Within r²SCAN+rVV10, a (101) slab of tetragonal BiIn$_{3}$Te$_{2}$ [No. 139] (terminated by a half-occupied layer of In, with Te, In and Bi beneath) is found to have a work function of 4.39 eV.
Within r2SCAN, the (100) surface of Sc5SiS4 [I4/m] (ending in ScS over ScSi) is found to have a work function of 3.24 eV.
Within r2SCAN, the (111) surface of HoTl3 [Pm-3m] (ending in HoTl3 over HoTl3) is found to have a work function of 3.81 eV.
Within r2SCAN, a (100) slab of cubic Ag$_{2}$InMg [No. 225] (terminated by 2 Ag, with MgIn beneath) is found to have a work function of 4.05 eV.
A (001) slab of orthorhombic CuPPtSe$_{2}$ [No. 36] (P-terminated, with Cu beneath) was studied in r2SCAN, where its work function equals 5.15 eV.
Within r2SCAN, a (0001) slab of hexagonal Mn$_{6}$Sn$_{6}$Tb [No. 191] (Sn-terminated, with 3 Mn beneath) is found to have a work function of 4.50 eV.
Within r2SCAN, a (100) slab of tetragonal Al$_{3}$CuNi$_{2}$ [No. 123] (terminated by 3 Al, with Ni$_{2}$Cu beneath) is found to have a work function of 4.07 eV.
A (001) slab of tetragonal LaPd$_{2}$Si$_{2}$ [No. 139] (La-terminated, with Si beneath) was studied in r2SCAN, where its work function equals 2.39 eV.